Ta₃MoSi₂(110) in Fmm2 (thickness t = 8.7 Å) was studied in HSE12s+SOC, where its electronic DOS in a window of about ±0.2 eV centered on the Fermi energy equals 0.382 states/eV per atom.
Within DFT (PBEsol), CrMn₂Si(110) in Fm3̄m (thickness t = 7.8 Å) (remark: doubtful) is found to have an electronic DOS in a window of about ±0.2 eV centered on the Fermi energy of 0.905 states/eV per atom, a spin polarization P close to the Fermi level of -29.41 % and a maximum spin magnetic moment on a single atom of 1.809 μB.
W₂RuNi₂Si₄(112̄0) in P3m1 (thickness t = 7.8 Å) was studied in HISS, where its electronic DOS in a window of about ±0.2 eV centered on the Fermi energy equals 0.203 states/eV per atom.
Within BEEF-vdW, a (110)-oriented film of PdSn (ca. 10 Å thick, outermost tin exchanged for lead) is found to have an electronic DOS in a window of about ±0.2 eV centered on the Fermi energy of 0.362 states/eV per atom.
Pt₂CuAl(100) in I4/mmm (thickness t = 6.0 Å) was studied in optB88-vdW, where its electronic DOS in a window of about ±0.2 eV centered on the Fermi energy equals 0.374 states/eV per atom.
ZrCuSn(010) in Pnma (thickness t = 8.6 Å) was studied in DFT (PBEsol), where its electronic DOS in a window of about ±0.2 eV centered on the Fermi energy equals 0.669 states/eV per atom.
Within HSE06 hybrid DFT, Pd₂Au₅Ag₂ in C2/m is found to have an electronic DOS in a window of about ±0.2 eV centered on the Fermi energy of 0.258 states/eV per atom.
Zr₂TaGe₂(101) in P4/mbm (thickness t = 9.9 Å) was studied in HSE06 hybrid DFT, where its electronic DOS in a window of about ±0.2 eV centered on the Fermi energy equals 0.436 states/eV per atom.